First-principles data

HSE06 on r2SCAN geometries gives a Zn atom (neighbours O at 1.94, 1.94 and 2.00 Å; nearest metal Ga at 2.96 Å; 1.93 Å from the defect) at an O vacancy (charge +1; the missing O was bonded to 1 Ga and 2 Zn; nearest metals Ga at 1.8 Å, Zn at 1.9 Å, Zn at 2.6 Å, Zn at 2.8 Å and Zn at 2.9 Å) in amorphous GaZnO_x (Ga/Zn = 1/5) (remark: not checked against measurements; a learned potential made the glass; the isotropic part lacks core polarization; this form is never the stable one in HSE06) an isotropic ⁶⁷Zn hyperfine coupling constant of 79.3 MHz, a smallest-magnitude principal component of the zinc-67 hyperfine interaction of 71.2 MHz, an intermediate-magnitude principal value of the ⁶⁷Zn hyperfine tensor of 73.9 MHz and a zinc-67 principal hyperfine parameter A of largest magnitude of 92.8 MHz.
LAK on r2SCAN geometries predicts that a Zn atom (neighbours O at 1.80, 1.82 and 2.12 Å; nearest metal Zn at 2.80 Å; 2.61 Å from the defect) at an O vacancy (charge +1; the missing O was bonded to 2 Ga and 2 Zn; nearest metals Zn at 1.8 Å, Ga at 2.1 Å, Ga at 2.4 Å, Zn at 2.6 Å and Ga at 3.1 Å) in InGaZnO₄ (amorphous, low density, 5.53 g/cm³) (remark: not checked against measurements; a learned potential made the glass; the isotropic part lacks core polarization; this form is never the stable one in HSE06) has an isotropic ⁶⁷Zn hyperfine coupling constant of -8.0 MHz, a smallest-magnitude principal component of the zinc-67 hyperfine interaction of -7.4 MHz, an intermediate-magnitude principal value of the ⁶⁷Zn hyperfine tensor of -7.6 MHz and a zinc-67 principal hyperfine parameter A of largest magnitude of -9.1 MHz.